r2SCAN on HSE06 geometries run on HfO2 in Pca21, N on O's site next to Sc on Hf's site, charge +1, spin 1/2, on the O site with 3 Hf at a mean 2.10 Å, about C1 symmetry, nucleus: Hf with 7 O at 2.09 to 2.29 Å, 3.08 Å from the atom with the most spin (remark: the electron may be partly the host's own; the isotropic part lacks core polarization) finished: isotropic hyperfine coupling constant of ¹⁷⁷Hf = 27.5 MHz, ¹⁷⁷Hf dipolar HFC A_dip (A∥ = A_iso + 2A_dip) = 2.40 MHz
r2SCAN on HSE06 geometries run on ordered Hf₀.₅Zr₀.₅O₂ in Pc, monoclinic, Al–Ta complex (AlHf–TaHf), polar orthorhombic phase, Hf and Zr in alternate (001) planes, charge +1, spin 1/2, about C1 symmetry, nucleus: Hf with 7 O at 2.05 to 2.27 Å, 3.72 Å from the atom with the most spin (remark: the isotropic part lacks core polarization) finished: isotropic hyperfine coupling constant of ¹⁷⁷Hf = -6.96 MHz, ¹⁷⁷Hf dipolar HFC A_dip (A∥ = A_iso + 2A_dip) = 0.18 MHz